YPa3N4 (P4/nmm) was studied in DFT (PBEsol), where its elastic shear modulus equals 100 GPa and its Young modulus equals 262 GPa.

KLi2Ba2F7 (I4/mmm, No. 139) was studied in r²SCAN+rVV10, where its K0 equals 58 GPa.

Ru4Al2Si (Pnma) was studied in r2SCAN meta-GGA, where its net spin moment equals 0.00 μ_B/atom.

Within r²SCAN+rVV10, Zn6InAl8Sb9Te6 (C2, No. 5) is found to have a heat of formation of -0.32 eV per atom.

Hg2AsCl (Pmma, No. 51) was studied in G0W0 with spin-orbit coupling, where its calculated VBM–CBM gap equals 1.17 eV.

Lu3YO6 (Ia-3) was studied in r2SCAN meta-GGA, where its volume per atom equals 14.2 Å3/atom.

LiMg2AlO4 (Cmmm, No. 65) was studied in r2SCAN meta-GGA, where its ρ_calc equals 3.50 g cm⁻³, its energy relative to competing phases equals 11 meV atom⁻¹ and its E_coh equals 5.45 eV per atom.

Within HSEsol, Li6TlSn8Br24 (C2, No. 5) is found to have a heat of formation of -1.03 eV per atom.